Calculated properties

BaSrZrO4 in P-42_1m, No. 113 by r2SCAN → calculated density 5.56 g/cc, formation energy ΔE_cp relative to the most competing phases 31 meV per atom, cohesive energy of the solid 6.37 eV/atom
Zr2FeN in P2_1/m, No. 11 by r2SCAN → calculated density 6.91 g/cc, formation energy ΔE_cp relative to the most competing phases 187 meV per atom, cohesive energy of the solid 6.10 eV/atom, electronic DOS g(E_F) 0.74 per eV per atom
Co3Ni7 in C2/m, No. 12 by r2SCAN → calculated density 9.21 g/cc, formation energy ΔE_cp relative to the most competing phases 18 meV per atom, cohesive energy of the solid 4.67 eV/atom, electronic DOS g(E_F) 0.89 per eV per atom
LiSmO2 in Pnma, No. 62 by r²SCANh → calculated density 5.93 g/cc, formation energy ΔE_cp relative to the most competing phases 19 meV per atom; vs observed: LiSmO2 (δ, P21/c): density 6.64 g/cm³ (powder, from unit cell)